| Crystal | Space group | Functional | Result |
|---|---|---|---|
| NiAs-type VTe | - | r2SCAN+rVV10 | density 6.58 g/cm³; energy above competing phases -61 meV/atom; cohesive energy 4.35 eV/atom |
| Pt-Hg-Al compound Pt<sub>5</sub>Hg<sub>2</sub>Al | #123 | DFT-r2SCAN | density 17.95 g/cm³; energy above competing phases 86 meV/atom; cohesive energy 4.45 eV/atom; states at Fermi level 0.58 per eV per atom |
| LaMgNi4 | F-43m | DFT-r2SCAN | density 7.45 g/cm³; energy above competing phases -11 meV/atom; cohesive energy 4.28 eV/atom; states at Fermi level 0.63 per eV per atom |
| lithium nickel gallium oxide LiNi<sub>8</sub>Ga<sub>3</sub>O<sub>16</sub> | #5 | DFT-r2SCAN | density 5.74 g/cm³; energy above competing phases 33 meV/atom; cohesive energy 4.74 eV/atom; states at Fermi level 0.17 per eV per atom |